DFT results

Task: estimate the DFT (r2SCAN) result for Zn2GeAs4(001) (Pnma, No. 62) (terminated by 2 As, with 2 Zn beneath).
Answer: surface formation energy 0.39 J m-2

Task: estimate the r2SCAN+U result for ZnInVF6(001) (C2, No. 5) (terminated by a half layer of In, with 3 F beneath).
Answer: surface formation energy 0.07 J m-2